First-principles data

Compound, System, Theory, Remark, Unrelaxed -1 → 0 transition level above the valence band of orthorhombic Hf0.5Zr0.5O2 [eV], "E(q = 0, geometry of q = -1) − E(q = 0, relaxed geometry) [eV]", Configuration coordinate displacement ΔQ for the 0/-1 transition [amu^½ Å]
"O interstitial (O_i) near the interface, o-Hf0.5Zr0.5O2(100) on a-SiO2", "0.4 Å into the orthorhombic Hf0.5Zr0.5O2 from interface 2, bonded to 1 Hf + 1 Si + 1 Zr at charge +2, bonded to 1 Hf + 1 Si + 1 Zr at charge -2", HSE06 hybrid DFT, one site in one model; a metastable level; the defect moves or rebonds away from this site; this method missed its lab check; includes rebonding, 0.31, 3.05, 5.7